* GaAlAs2 (P3m1), +2% biaxial strain in the (0001) plane, other dimensions held: DFT (PBEsol) (remark: without LO-TO splitting) maximum zone-center phonon frequency (no LO-TO splitting) 341 cm^-1
* MoO5Zr (Pm): CHGNet 0.3.0+D3(BJ) (machine-learned potential) (remark: without LO-TO splitting) maximum zone-center phonon frequency (no LO-TO splitting) 854 cm^-1
* BaFe2SnO6 (R32): PET-OMat-S (machine-learned potential) (remark: without LO-TO splitting) maximum zone-center phonon frequency (no LO-TO splitting) 693 cm^-1
* Hf2In2O7 (C2/m): MACE-MPA-0 (machine-learned potential) (remark: without LO-TO splitting) maximum zone-center phonon frequency (no LO-TO splitting) 824 cm^-1